compound; system; theory; remark; result
AlN(0001):NH2(0.75 ML)+NH3(0.25 ML) on top Al atoms; one impact of a neutral 50 eV Ar atom, incident along the normal, on a line that passes 0.88 Å from H 0.5 Å above the top and 0.77 Å from H 0.3 Å above the top, slab at 0 K; r2SCAN molecular dynamics; one trajectory, not a mean; "kinetic energy of the atoms remaining in or on the target in the last MD frame (306 fs) 12.01 eV; ΔE_pot at end of run (306 fs) 21.07 eV; E_diss (damping into the surrounding solid, end of the 306 fs run) 13.77 eV"
unpassivated a-Al2O3; one impact of a neutral 50 eV Ar atom, incident along the normal, on a line that passes 0.79 Å from O 0.6 Å below the top and 0.88 Å from Al 1.2 Å below the top, slab at 0 K; r2SCAN molecular dynamics; "one trajectory, not a mean; a learned potential made the glass"; "kinetic energy of the atoms remaining in or on the target in the last MD frame (232 fs) 14.92 eV; ΔE_pot at end of run (232 fs) 15.98 eV; E_diss (damping into the surrounding solid, end of the 232 fs run) 17.42 eV"